Q: What does B3LYP-D4/C-PCM give for the first intermediate in the aqueous cleavage of the Si-N bond of Si(NH2)2F-NHSiH3 (a cluster model of silicon nitride) by OH⁻ (2 further explicit waters, etchant at 1 mol/L, associative path; at this point: adduct)?
A: The Si-N bond distance (bond to the leaving group) is 1.752 angstrom, the length of the new Si-O bond is 1.770 angstrom and the angle subtended at the central atom by the added group and the leaving group is 91 degrees.

Q: What does r²SCAN+rVV10 give for BrF3 adsorbed on bare Cu(111) (coverage 1.14 per nm², reacted: split into Br (on Cu) and 3 × F (on Cu), 3 Br-F bonds opened) (remark: this method missed its lab check)?
A: The reactive chemisorption energy, gas-phase reference (negative = exothermic) is -8.33 eV.

Q: What does r²SCAN + Landauer transport give for the rhodium-rich antiphase boundary in CsCl-type RhAl lying on (1 0 0) with a phase shift of 1/2[1 -1 1] (remark: this method missed its lab check on pure metals' clean boundaries)?
A: The Sharvin-corrected specific resistance is 5.34 fΩ m², the R̄ is 71.5 % and the Landauer conductance per unit area is 0.1339 ×10¹⁵ S/m².

Task: estimate the r²SCAN-D4/SMD//B3LYP-D4 with no outer waters result for the aqueous conversion of [Pb(NH3)4(H2O)]²⁺ (roughly square pyramidal, singlet) to [Pb(NH3)4]²⁺ (seesaw, singlet) (water in the balanced reaction taken as liquid) (remark: not checked against measurements).
Answer: standard Gibbs free energy change at 25 °C -5.8 kJ mol⁻¹

Q: What does HSE give for a Fe–H defect pair (Fe_i–H_i) in Si (elemental silicon) (charge 0, spin 3/2, about Cs symmetry, nucleus: H with 1 Si at 1.58 Å, part of the defect, 3.47 Å from the atom with the most spin)?
A: The ¹H A-tensor principal component of least magnitude is 4.99 MHz, the median-magnitude eigenvalue of A(¹H) is 5.04 MHz and the ¹H principal hyperfine coupling constant (largest in magnitude) is 9.94 MHz.

Q: What does DD-RSH-CAM give for In on Si's site in Si2ON2 (Cmc21) (remark: a lower state may be missing; a further charge may be stable; this method missed its lab check)?
A: The max. stable charge state q is 3 e and the lowest stable net charge is -3 e.

Q: What does a mean-field microkinetic model on rev-vdW-DF2 (worse than guessing on published processes) give for thermal atomic layer deposition of rhodium from [Rh(acac)(cod)] and H2 on the Rh(111) surface (doses: 10 Pa for 2 s then 100 Pa for 10 s, with 5 s purges, acac: acetylacetonate, cod: 1,5-cyclooctadiene) (remark: this model missed its lab check; the model has no sink for the precursor's carbon, so any that stays limits growth; the precursor may go on decomposing, so the real window may end far lower; the film may be impure)?
A: The lower bound of the atomic layer deposition temperature window, scanned over 50–400 °C is 375 °C.

Q: What does r²SCAN molecular dynamics give for one impact of a neutral 8 eV He atom on clean (100)-oriented tungsten surface (incident along the normal, on a line that passes 1.65 Å from W at the top and 1.80 Å from W at the top, slab at 0 K) (remark: not checked against measurements; one trajectory, not a mean)?
A: The kinetic energy retained by the reflected helium is 7.28 eV, the energy ratio E1/E0 of the scattered He projectile is 90.9 %, the angle of reflection θr of He relative to the normal is 26 degrees and the angle between the incident and final velocities of the scattered He is 154 degrees.